ordered LaAs0.125P0.375Sb0.5 (space group I4/mmm) by MACE-MPA-0 (machine-learned potential) → bulk modulus 57 GPa
W2MoAl7Co (space group Cm) by PBEsol → bulk modulus 164 GPa
AgAu2FrK2Sb2 (space group C2/m) by PBEsol → bulk modulus 22 GPa
NaAuS2 (space group C2/m) by MACE-MPA-0 (machine-learned potential) → bulk modulus 31 GPa
CaCs2S4Zn2 (space group C2/m) by PET-OMAD-S (machine-learned potential) → bulk modulus 28 GPa
Al5Ru2Ta (space group I4/mmm) by r2SCAN → bulk modulus 155 GPa
CrP2Ru (space group Pmc21) by SevenNet-0 (machine-learned potential) → bulk modulus 144 GPa
ordered Zn0.5Cd0.5Sn2O3 (space group Pm) by MACE-MPA-0 (machine-learned potential) → bulk modulus 20 GPa